Computed values

CaZnVF6 (space group P-31c) was studied in r2SCAN+U, where its electron band mass equals 0.58 m_0.
Li2Ni3TeO8 (space group C2/m) was studied in r2SCAN+U, where its electron band mass equals 3.00 m_0.
NaSn2SbCl8 (space group P2/m) was studied in r2SCAN+rVV10, where its electron band mass equals 0.74 m_0.
Within DFT (r2SCAN), CaCuSbSe3 (space group P21/m) is found to have an electron band mass of 0.33 m_0.
Within DFT (r2SCAN), natrochalcite-type RbCu2H3Se2O10 is found to have an electron band mass of 25.00 m_0.
C32H37BrO5 (space group P1) was studied in r2SCAN+rVV10, where its electron band mass equals 19.00 m_0.
Within r2SCAN+rVV10, Ba8SrSb6 (space group R-3) is found to have an electron band mass of 0.41 m_0.
Within r2SCAN+rVV10, BaAu2Se2 (space group I41/amd) is found to have an electron band mass of 0.38 m_0.
Within r2SCAN+rVV10, Ca3Sn2S7 (space group Ima2) is found to have an electron band mass of 2.40 m_0.
Within DFT (r2SCAN), CsNaSeF6 (space group P312) is found to have an electron band mass of 2.10 m_0.
Within r2SCAN+rVV10, LiInTeS (space group Cc) is found to have an electron band mass of 0.29 m_0.
Within DFT (r2SCAN), pyrochlore Pb2Gd2O7 is found to have an electron band mass of 0.34 m_0.